gas-phase dissociative ionization e⁻ + MnCp(CO)(CNMe) → MnCp(CNMe) + CO⁺ + 2 e⁻, CNMe: methyl isocyanide / B2GP-PLYP-D3(BJ)//ωB97X-D3(BJ) (remark: not checked against measurements; a ground state's spin is unsure; spin-contaminated) / thermochemical onset at 0 K 14.92 eV
dimolybdenum carbide (Mo2C) (#60), bound N–vacancy pair, with the vacancy on the Mo site,, N with 5 Mo in its coordination shell, host C pushed out of the lattice sites / r2SCAN+rVV10 on rescaled r2SCAN geometries (remark: not checked against measurements; the lowest interstitial has a host atom off its site, which may take a high barrier to reach; in the undisturbed crystal it would dissolve less, bind to vacancies more strongly and perhaps move faster) / vacancy trapping energy of interstitial nitrogen neglecting zero-point energy (positive when trapping is favorable) 1.02 eV / zero-point-corrected vacancy binding energy E_bind of interstitial N (ZPE from r2SCAN, positive when binding is favorable) 1.01 eV
P_Ni at the Σ7 (321)[-111] STGB in CsCl-type NiAl, 3.26 at/nm² of solute / LAK + Landauer transport (remark: the same calculation in r2SCAN missed its lab check on pure metals' clean boundaries; the solute changed the boundary's structure; may not be converged) / segregation-induced change in GB specific resistance 0.508 fΩ m² / areal resistance 1.30 fΩ m² / mean reflection coefficient for electrons 57.5 % / Landauer conductance divided by cross-sectional area 0.4430 ×10¹⁵ S/m²
Zn diffusion along the coincidence interface of Cu(111) with C-terminated 3C-SiC(-1-1-1), coincidence-site match of 13:9 surface cells, θ = 13.9°, SiC strain -1.4%, -1.4% / GGA-PBEsol (remark: the same calculation in r2SCAN missed its lab check; an idealized interface) / E_segr vs the solute in its ground-state site in bulk Cu (<0 = bound) -0.06 eV
cleavage of NH2* into NH* and H* on Rh(211) with 9.4 NH per nm² preadsorbed, in-plane cell area 1.07 nm² / harmonic transition-state theory on RPBE//rev-vdW-DF2 / log10 k_fwd (s⁻¹) at 200 °C -3.8 / log10 k_fwd (s⁻¹) at 300 °C -0.8 / log10 k_fwd (s⁻¹) at 400 °C 1.2 / common logarithm of the rate constant of the back reaction in s⁻¹ per site, at 300 °C and unit coverages 6.0
dissociation of adsorbed SiH3SiH2SiH2 to adsorbed SiH2SiH2 and SiH3 on Sc/Si-terminated ScSi(010) (c < a < b setting) / r2SCAN+rVV10//rev-vdW-DF2 (remark: not checked against measurements; an adsorbate has partly split) / Δ_rE for separately adsorbed species -0.58 eV
quartz (silicon dioxide) (#154), boron at the silicon position paired with phosphorus at the silicon position, spin state with total moment 1 μB for defect charge -1 and 0 μB for defect charge -2, metastable form of the defect at charge -2 / DD-r2SCAN (remark: one charge is never the lowest (negative U); the pair isn't bound at some charges; such values missed their lab check) / vertical photoionization energy for electron emission from charge state -2 4.83 eV / vertical emission energy for radiative hole capture at charge state -2 5.75 eV
amorphous In-Zn oxide (In:Zn = 1:5), Zn atom (bonded to 4 O at 1.96 to 2.04 Å) (the lower in coupling of 2 such), defect-free, quenched sample 3 / r2SCAN with semicore states (remark: such values missed their lab check; a learned potential made the glass) / ⁶⁷Zn quadrupolar coupling constant C_Q -19.0 MHz
isolated Mn adatom at the B-type step (triangular microfacet) on Ag(111) / transition-state theory on PBEsol with r2SCAN+rVV10's prefactor (remark: the same calculation in r2SCAN+rVV10 missed its lab check on barriers) / single-path hop rate of a step-attached adatom along the step foot at 25 °C 5.8e+07 s⁻¹ / single-path hop rate of a step-attached adatom along the step foot at 100 °C 4.7e+08 s⁻¹ / single-path hop rate of a step-attached adatom along the step foot at 250 °C 5e+09 s⁻¹ / single-path hop rate of a step-attached adatom along the step foot at 400 °C 1.9e+10 s⁻¹
titanium silicocarbide (Ti3SiC2) (#194), antimony diffusion via vacancies, substitutional on the Si site, paired with V_Si / PBEsol on r2SCAN geometries (remark: not checked against measurements) / solute–vacancy binding energy (positive = attractive) 0.11 eV
a-As2Se3, one NO molecule, single-cell bottleneck, center-to-nearest-atom distance 1.89 Å in the pristine glass, closest approach 2.17 Å between N and As / r2SCAN on r2SCAN+rVV10 geometries (remark: not checked against measurements; a learned potential made the glass; the search can miss sites where the gas takes an electron or reacts; what the saddle joins is unconfirmed; the gas is partly an ion, which semilocal DFT favours) / gas permeation barrier, taken as the maximum insertion energy along the easiest path through the glass with respect to the free gas 0.76 eV / overall diffusion barrier along the optimal minimum-energy path (MEP) through the glass, referenced to the lowest-energy site 0.86 eV
antimony(III) telluride (Sb2Te3), struck Te lattice atom, tetradymite structure, 3 bonded Sb neighbours, 140-atom simulation cell, 0 K, lattice from r2SCAN+rVV10, PKA velocity along [-1 0.34 0.66 -0.45], misaligned 100° from the nearest bond direction, straight-line closest approach 1.7 Å to the Te atom 3.5 Å downstream, single MD trajectory after a 17.2 eV recoil / RPBE on r2SCAN geometries (remark: not checked against measurements) / trajectory's peak potential energy above that of the defect-free crystal 12.04 eV
decomposition of chemisorbed or physisorbed RuH2(PF3)3 to surface-bound RuH(PF3)3 and H on Al/Ru-terminated RuAl(110) / rev-vdW-DF2 (remark: this method puts whole depositions too far uphill) / Δ_rE for separately adsorbed species -0.27 eV
InP (F-43m) with Sb on 1.56% of the P sites (3.1×10²⁰ cm⁻³), periodic array of neutral dopants, at the undoped r2SCAN+rVV10 lattice, no spin-orbit coupling / r²SCAN (remark: not checked against measurements) / ratio of doped to pristine conduction band velocity where E_F would lie with one electron per dopant, corrected for the array's zone folding 1 / spectral weight of the unfolded conduction band at the level corresponding to one electron per dopant 98 % / Sb character of the CB (at E_F for 1 e⁻ per dopant) 0.3 % / projection of the pristine host conduction band onto the atom the dopant replaces, at the Fermi energy assuming one electron per dopant 0.6 %
a-ZrSiO4, one Ar atom / r2SCAN on r2SCAN+rVV10 geometries (remark: not checked against measurements; a learned potential made the glass) / E(host + gas) − E(host) − E(free gas) at the most stable site (median of 5 cells) 0.55 eV
exchange reaction ScBr3(g) + In(CH3)3(g) → Sc(CH3)Br2(g) + In(CH3)2Br(g) / ωB97X-D3(BJ) / length of the new scandium–carbon bond in the first reaction product 2.13 Å / BO_Mayer(Sc–C) of the new bond in product 1 1.09 / Hirshfeld charge q(Sc) in the first product 0.67 e / new In–Br bond length in the second product 2.49 Å / BO_Mayer(In–Br) of the new bond in product 2 0.93 / Hirshfeld atomic charge of In in the second reaction product 0.59 e
cation-codoped polar orthorhombic HfO2 containing Y (3.12% of cation sites) and V (3.12% of cation sites), zero stress, one Hf30YVO64 SQS supercell, coherent switching, oxygen moving across the cation planes, Pbcm pathway / r2SCAN+rVV10 / average volume per cation in the transition-state structure 32.33 Å^3 / computed bandgap (at the transition state) 2.00 eV
single fluorine atom on the (211) face of molybdenum / r2SCAN+rVV10 (remark: the slab's magnetism may be an artefact) / d_TS(ad–Mo), shortest, lowest-barrier hop 1.89 Å / height above the topmost atom of the clean surface at the saddle point of the lowest-barrier hop 2.07 Å / Bader charge at the transition state of the lowest-barrier hop -0.67 e / magnitude of the Hirshfeld atomic spin population N↑ − N↓ of the adatom at the easiest hop's saddle point 0.00 μB
an O vacancy in amorphous In-W-Zn oxide (In:W:Zn = 3:1:2), Fermi level at the conduction band minimum, against ½O2 / DD-PBE0 (remark: a learned potential made the glass; not checked against measurements; single trapped electrons weren't searched, and may be lower in hybrids; some of its traps are shallow in r2SCAN, and may ionise in a larger cell; at some sites another trap is over 1 eV lower) / std. dev. of formation energy over sites, q = 0 0.46 eV
α-AlF3(01-12) at its sixfold site, top Al atom (originally bonded to 6 F) carrying 2 PMe3, 1.92 nm² cell / r2SCAN+rVV10 (remark: a state may be metastable) / atoms-in-molecules (AIM) Bader charge of Al 2.50 e / net Bader charge of all ligands 0.29 e / Al atom outward displacement 1.37 Å / bond length from the Al atom to its nearest bonded surface atom 1.78 Å / residual coordination number of the Al atom to the surface 3
amorphous indium gallium zinc oxide with an atomic ratio of In:Ga:Zn = 3:1:2, O atom (of those within 4 Å) whose 1s level changes most at an O vacancy holding one H (charge -1; with two electrons trapped on metals) / r2SCAN ΔSCF (remark: not checked against measurements; a learned potential made the glass; most sites may ionize in a larger cell; some sites aren't minima in HSE06; some sites include a lasting rearrangement of the glass; most sites are probably less stable than at charge +1) / 1σ width of the O 1s core-level shift (CLS) distribution for 22 sites 0.41 eV
single germanium adatom on a bare GaN(10-10) surface / GGA-PBEsol (remark: the same calculation in r2SCAN+rVV10 missed its lab check on barriers; the adatom is metastable, as it's lower once it enters or rearranges the surface) / hopping barrier along the easiest diffusion direction 0.482 eV / activation energy for adatom hopping in the second easiest direction 1.544 eV
bare Al(111), ordered monolayer of the phosphonic acid C8H19O3P (R-PO(OH)2 → RPO3* + H2, R = octyl), 4.84 molecules per nm², 1 per cell / rev-vdW-DF2 (remark: this kind of calculation missed its lab check; the molecules pull a cation off the surface, and may etch it) / monolayer thickness (top atom of the uncoated surface to top atom of the molecules, excluding H) 12.3 Å
cobalt (Co) (#225), H adatom on the (111) surface, H adsorbed at the close-packed B step (triangular microfacet), coordinated to 2 Co at its upper edge and 1 at its base, one adsorbate every 7.3 Å along the step, unreconstructed stepped (332) with 11.3 Å wide terraces / GGA-PBEsol / height relative to the unrelaxed step edge -0.24 Å / lateral distance from the unrelaxed step edge (positive towards the lower terrace) 1.09 Å / shortest hydrogen-cobalt distance 1.72 Å